DFT results

wurtzite AlN, P_{N} center, charge +1, spin 1/2, about C3v symmetry, nucleus: Al with 4 N at 1.88 to 1.90 Å, 3.63 Å from the atom with the most spin, mean of 6 alike
functional: DD-PBE0 on HSE06 geometries
remark: the isotropic part lacks core polarization
isotropic ²⁷Al HFCC: -1.88 MHz
b(²⁷Al) = (A_∥ − A_iso)/2: 0.30 MHz

α-Al2O3 [R-3c], C on O's site, charge -1, spin 1/2, about C2 symmetry, nucleus: Al with 6 O at 1.86 to 1.96 Å, 4.67 Å from the atom with the most spin, mean of 2 alike
functional: r2SCAN on HSE06 geometries
remark: the isotropic part lacks core polarization
isotropic ²⁷Al HFCC: 10.0 MHz
b(²⁷Al) = (A_∥ − A_iso)/2: 1.02 MHz